| formula | case | method | remark | work function φ [eV] |
|---|---|---|---|---|
| NbSe2 (niobium diselenide) | freestanding sheet | LDA | - | 5.18 |
| NbMoSe4 | sheet, +1.6% biaxial strain in its plane | r2SCAN | - | 5.67 |
| C (carbon) | freestanding sheet, uniaxial ΔL/L_0 = -2% along the in-plane direction orthogonal to a shortest lattice vector | PBEsol | - | 4.25 |
| Sn2S3Se | sheet, on the lattice of W2S3Se | LDA | doubtful | 5.48 |
| InSbTe3 | freestanding sheet | PBEsol | doubtful | 5.02 |
| HfMoTe4 | freestanding sheet | PBE | - | 5.18 |
| Hf3TaS3Se5 | freestanding sheet, +1% in-plane biaxial strain | r2SCAN | - | 5.05 |
| NiO | sheet | LDA+U | - | 5.52 |